Calculated properties

Within r2SCAN+rVV10, Al5Ga3 (space group Im-3m) is found to have a volume of 16.3 Å³ per atom.

AgSe2Sm (space group P-42_1m) was studied in HSE06 hybrid DFT (remark: 4f levels left out), where its calculated E_gap equals 1.77 eV.

α-sodium aluminum dioxide was studied in r2SCAN meta-GGA, where its volume equals 9.3 Å³ per atom.

Within HSE (25% exact exchange in Si, 33% in Ge) defect energies with mass action, Si:B (N_B = 10^19.4 cm⁻³, T_growth = 900 °C) is found to have a base-10 logarithm of the hole concentration per cm³ of 19.40 and a μ − μ_sat of 0.167 eV.

B2RuTh (space group Pnma) was studied in DFT (PBE), where its D_calc equals 10.89 g cm⁻³, its energy relative to competing phases equals 25 meV atom⁻¹, its E_coh equals 6.94 eV/atom and its total DOS at the Fermi energy equals 0.10 per eV per atom.

Within our DFT code (PBEsol), Si: the Si(001) surface with 3 O and 2 Si added, structure e9e1fb is found to have an energy difference ΔE with respect to the starting configuration of -1.22 eV.

Within r2SCAN+rVV10, vaesite (nickel disulphide) (no spin) is found to have a D_calc of 4.71 g cm⁻³, an E_coh of 4.04 eV/atom and a total DOS at the Fermi energy of 0.715 per eV per atom. When NiS2 (vaesite, Pa-3) is measured, the density is 4.45 g/cm³ (calculated from X-ray cell).

Within r2SCAN with spin-orbit coupling, SbOCl (antimony(III) oxychloride) (space group P2_1/c) is found to have a valence-band-edge spin splitting calculated with r²SCAN of 0.000 meV, an αR (VBM, r2SCAN) of 0.00 eV Å, a r2SCAN spin splitting at the conduction band minimum of 0.000 meV, a Rashba parameter at the conduction band minimum (r2SCAN) of 0.00 eV Å and a valley splitting energy at the top of the valence band with the r2SCAN meta-GGA of 0.000 meV.

Within r2SCAN+rVV10, Hg3Te2Br2 (space group I213) is found to have a total magnetic moment per atom of 0.00 μB per atom.

Within VASP (PBEsol), the Cu Σ5(210) GB with both B and W is found to have a specific grain-boundary energy of -0.882 J/m², an interface separation work (W_sep) of 3.69 J/m² and a grain boundary expansion of 0.879 Å.

The (2 1 1) face of BePt2 (space group I4/mcm) was studied in DFT (PBE), where its electron work function equals 5.32 eV.

O36Sn13Zr5 (space group P-1) was studied in r2SCAN meta-GGA, where its ΔEf equals -2.35 eV/atom.

Within r2SCAN meta-GGA, UAl4 (uranium tetraaluminide) (space group I4/mmm) (no spin) is found to have a calculated E_gap of 0.00 eV.

BKMgO3 (space group P2_13) was studied in r2SCAN meta-GGA, where its ΔEf equals -2.63 eV/atom.

O11Ra5Sc4 (space group Cc) (compare: mixture) was studied in LDA against the same mixture, where its energy above the competing phase assemblage in the local-density approximation equals 46 meV atom⁻¹.

Within r2SCAN meta-GGA, GaGe2SiV4 (space group I4/mcm) is found to have a ΔEf of -0.30 eV/atom.